Computed values

At the MACE-MPA-0 (machine-learned potential) level, Ga1 Mg1 Pd1 Pt1 (Pmmm) shows a heat of formation of -0.75 eV atom⁻¹. According to r2SCAN, Au1 Na1 Pb1 Te2 (P2/c) has a harmonic average of the effective mass of holes over crystal directions of 0.456 m0. According to r2SCAN, F6 P1 Tl1 (R-3m) (ε_biax = +1.6% in the (0001) plane) has a c-axis lattice parameter of 7.352 Å, a density of 4.805 g/cm3, a mean distance to the closest neighbouring atom of 1.797 Å and a perpendicular strain ε⊥ along the (0001) normal of -0.705 %. In the lab, unstrained F6 P1 Tl1 (cubic, Fm-3m) shows a density of 4.6 g/cm³. At the PBEsol level, Cd1 La1 Pd2 (R-3m) shows an elastic modulus C13 of 54.91 GPa, an elastic modulus C33 of 100.5 GPa, an elastic modulus C44 of 26.20 GPa, an unscreened plasma energy averaged over polarisation directions of 4.771 eV, a ħω_p,ab of 5.391 eV and a c-axis Drude plasma frequency of 3.186 eV. At the PET-OMat-S (machine-learned potential) level, La1 Si1 Zn1 (P63/mmc) shows a lowest ω_opt(Γ) (< 0 if imaginary) of 87.17 cm-1. At the revTPSS level, Au1 Co2 Sn2 (P3m1) (at a pressure of 3 GPa) shows an electronic density of states near the Fermi level (within about 0.2 eV) of 0.768 states/eV per atom, a spin polarization near EF of -38.12 % and a largest local spin magnetic moment μ_spin of 0.768 μ_B. According to r2SCAN, ScV2Ga4 (I4/mmm) has an electronic density of states near the Fermi level (within about 0.2 eV) of 0.461 states/eV per atom. According to PET-MAD-S 1.6 (machine-learned potential), Al2 Mg2 Sr1 (I4/mmm) (constrained to the SrMg2In2 lattice) (remark: doubtful: it relaxed to a cell whose proportions differ from the given one's by over 8%; without LO-TO splitting) has a highest phonon wavenumber at q = 0 (without LO–TO splitting) of 247 cm-1. According to WC, Mg1 O4 Sr1 (C2) has an electron effective mass of 1.25 m0. At the PBEsol level, Ba2Cu3P (Pmm2) shows a heat of formation of -0.33 eV atom⁻¹. At the PBEsol+DMFT level, Mo3 S4 Se2 (Cm) shows a largest lasting magnetic moment of any d shell in the paramagnetic regime of 0.161 μ_B, a maximum short-time (τ = 0) d-shell moment of 1.774 μ_B and a m*/m_band of 1.139. According to r²SCAN+rVV10, ordered PbSe0.25Te0.75 (P4/mmm) (ε_biax = +3% in the (110) plane) has an average volume per atom of 34.8 Å3/atom.